Simulation summary

GW (G0W0 from PBE) predicts that BaMgHfTiO6 (space group F-43m) has a computed E_g (direct) of 2.283 eV.
DFT-PBE predicts that Hf4CN3 (space group Cmmm) ((001)-plane biaxial strain: +1%, cell clamped out of plane) has a mean nearest-neighbour distance of 2.290 Å, a shortest C–neighbor distance in the first coordination shell of 2.280 Å and a maximum first-shell bond length around carbon of 2.281 Å.
GFN1-xTB (tight binding) gives NiSi2 (space group Fm-3m) (remark: without LO-TO splitting) a highest optical phonon frequency at Γ of 184 cm-1.
DFT-PBEsol gives CdLi3Na3Br8 (space group C2/m) (biaxially strained by -0.75% in the (100) plane) a maximum first-shell bond length around lithium of 2.849 Å and a (100) out-of-plane strain of 0.538 %.
DFT-r2SCAN gives ZrHf2SiO8 (space group C222) an electron effective mass m* of 0.82 m0.
DFT-PBEsol gives ZrTaW4N6 (space group P3m1) (+1% biaxial strain in the (0001) plane) an average volume per atom of 10.5 Å^3/atom.
DFT (LDA) gives WMo3N4 (space group P3m1) (P3m1 order with 6% unlike pairs) a formation energy of -0.76 eV per atom.
GFN1-xTB (tight binding) predicts that TaWMo2Se8 (space group P-6m2) (-1.5% biaxial strain in the (11-20) plane) has a mean density of states in a window of roughly ±0.4 eV centred on E_F of 0.283 states/eV per atom.